First-principles data

Compound	Space group	System	measured	Functional	Result
CdSnPAs	I212121	-	-	HISS	electron effective mass 0.07 electron masses
Hf2 O8 Ti1 Zr1	Cmm2, orthorhombic	+2.4% (001) biaxial strain	-	HSEsol	calculated band gap 4.27 eV
Al2 As2 In1 N1	P3m1, trigonal	+1.5% (0001) biaxial strain	-	PET-OMAD-S (machine-learned potential)	energy relative to the unstrained cell 4.553 meV/atom; mean in-plane stress, positive in tension 2.379 GPa
DyIrSi3	I4mm	-	ordered moment 8.7 μB (for Dy, average moment, incommensurate modulated structure, 161Dy Mossbauer)	LDA (VWN)	density of states within about 0.2 eV of the Fermi level 2.416 states/eV per atom; spin polarisation near the Fermi level -89.77 %; largest spin moment on one atom 4.657 μB